{"formula": "amorphous SiO2 with 4.1 OH/nm²", "case": "band of the antisymmetric Si-O stretch of OH bonded to Si (mixed with the bend of OH bonded to Si; one mode per cell) at the reacting site before the step O-H* + (O)2Hf(C5H5)(NMe2)* → (O)3Hf(C5H5)* + HNMe2 (earlier: HfCp(NMe2)3 binds at O-H and loses NMe2 as HNMe2, then the grafted group loses NMe2 as HNMe2 to another O-H), 1.5 nm² cell", "xc": "rev-vdW-DF2", "remark": "one small patch, and a learned potential made the glass", "avg. bond length (stretching bonds) [Å]": 1.619}
{"formula": "bare Mo(110)", "case": "band of the antisymmetric C-H stretch of CH3 bonded to N (2 modes per cell) at the reacting site before the step NMe2* + H* → HNMe2 (earlier: HNMe2 dissociates at a bond to H), 1.1 nm² cell", "xc": "r²SCAN+rVV10", "avg. bond length (stretching bonds) [Å]": 1.099, "longitudinal interatomic force constant (Cartesian IFC) of the bond [eV/Å²]": 28.3}
{"formula": "surface-hydroxylated α-Al2O3(0001) with bridge-bonded OH at an areal density of 15.3 nm⁻²", "case": "band of the antisymmetric C-H stretch of CH3 bonded to Si (the higher in wavenumber of 2 such; 2 modes per cell) at the reacting site after the step O-H* + O-SiMe2(NMe2)* → (O)2SiMe2* + HNMe2 (earlier: SiMe2(NMe2)2 binds at O-H and loses NMe2 as HNMe2), 1.4 nm² cell", "xc": "r²SCAN+rVV10", "remark": "the product may have lower forms", "avg. bond length (stretching bonds) [Å]": 1.090, "longitudinal interatomic force constant (Cartesian IFC) of the bond [eV/Å²]": 30.8}
{"formula": "(0001)-oriented β-Si3N4 with 6.0 NH2 and 6.0 NH surface species per nm²", "case": "band of the less bonded N-H stretch of hydrogen-bonded NH2 bonded to Hf and Si (one mode per cell) at the reacting site after the step N-H* + HfI4 → N-HfI3* + HI, 1.5 nm² cell", "xc": "rev-vdW-DF2", "remark": "the product may have lower forms", "avg. bond length (stretching bonds) [Å]": 1.032}
{"formula": "hydroxylated monoclinic HfO2(001), with 7.6 bridging OH per nm²", "case": "band of the O-H stretch of weakly hydrogen-bonded OH bonded to two Hf (one mode per cell) at the reacting site before the step O-H* + (O)2HfCl2* → (O)3HfCl* + HCl (earlier: HfCl4 binds at O-H and loses Cl as HCl, then the grafted group loses Cl as HCl to another O-H; one surface proton had also moved), 1.1 nm² cell", "xc": "r²SCAN+rVV10", "avg. bond length (stretching bonds) [Å]": 0.962, "longitudinal interatomic force constant (Cartesian IFC) of the bond [eV/Å²]": 49.1, "dHB(H···Cl) [Å]": 2.51}
{"formula": "bare Ru(0001)", "case": "band of the C-H stretch of CH3 bonded to Si (the higher in wavenumber of 2 such; one mode per cell) at the reacting site after the step SiMe3* → SiMe2* + Me* (earlier: SiMe3(NMe2) dissociates at its bond to NMe2), 1.0 nm² cell", "xc": "r²SCAN+rVV10", "remark": "the product may have lower forms", "avg. bond length (stretching bonds) [Å]": 1.095, "longitudinal interatomic force constant (Cartesian IFC) of the bond [eV/Å²]": 29.9}
{"formula": "otherwise H-terminated Si(110)", "case": "band of the Ge-H stretch of GeH bonded to Ge and two Si (one mode per cell) at the reacting site before the step Br* + H* → HBr(g) (at two bonded surface atoms (Ge-Br and Ge-H)), 1.3 nm² cell", "xc": "r²SCAN+rVV10", "avg. bond length (stretching bonds) [Å]": 1.538, "longitudinal interatomic force constant (Cartesian IFC) of the bond [eV/Å²]": 15.1}
{"formula": "(2×1)-reconstructed Ge(100) surface with each dimer capped by one OH and one H and all OH on the same side of the row", "case": "band of the Hf-N stretch of N bonded to two C and Hf (mixed with the N-C stretch of CH2 bonded to C and N; the 2nd highest in wavenumber of 3 such; one mode per cell) at the reacting site after the step O-H* + Hf(NEtMe)4 → O-Hf(NEtMe)3* + HNEtMe, 1.3 nm² cell", "xc": "rev-vdW-DF2", "remark": "the product may have lower forms", "avg. bond length (stretching bonds) [Å]": 2.060}
{"formula": "amorphous InGaZnO4 with 6.9 OH/nm²", "case": "band of the Ga-F stretch of F bonded to Ga and W (mixed with the Zn-O stretch of OH bonded to two Zn; one mode per cell) at the reacting site after the step O-H* + WF6 → O-WF5* + HF, 1.2 nm² cell", "xc": "DFT (PBEsol)", "remark": "one small patch, and a learned potential made the glass; the product may have lower forms", "avg. bond length (stretching bonds) [Å]": 1.967}